Computed values

K2NaHoCl6 in P21/c
functional: r2SCAN+rVV10
electrons per atom (filled shells, K 3p): 6.0
band centre from the valence band top (filled shells, K 3p): -10.82 eV
electrons per atom (filled shells, Ho 5d): 1.7
electrons per atom (filled shells, Cl 3p): 5.6
band centre from the valence band top (filled shells, Cl 3p): -0.83 eV

Sr2YAg5S6 in C2/m
functional: r2SCAN shifted to the HSE06 gap
refractive index at long wavelengths: 2.50
electronic permittivity: 6.26
refractive index at 589 nm: 2.70
birefringence at long wavelengths: 0.128
birefringence at 589 nm: 0.163
onset of direct absorption at 1 per μm: 2.37 eV

Ag2InF5 in Cmcm
functional: r2SCAN meta-GGA
electron effective mass: 0.53 m_e

ScCuSn2 in Cmcm
functional: r2SCAN meta-GGA
width of hyperbolic range: 0.00 eV
mean interband ε2 from 800 to 2500 nm: 49

InRh5S8 in F-43m
functional: r2SCAN meta-GGA
interband ε2 (3 eV): 10
interband ε2 (5 eV): 7.3

WTeO6 in R-3
functional: r2SCAN shifted to the HSE06 gap
refractive index at 589 nm (across c): 2.32
refractive index at 589 nm (along c): 2.36

Ti2Pt2InAl in P-6m2
functional: r2SCAN meta-GGA
formation energy: -0.79 eV/atom

MoP2O7 in P21
functional: r2SCAN+U
elastic constant (C11): 152 GPa
elastic constant (C12): 46.3 GPa
elastic constant (C13): 48.8 GPa
elastic constant (C22): 109 GPa
elastic constant (C23): 73.6 GPa
elastic constant (C33): 94.5 GPa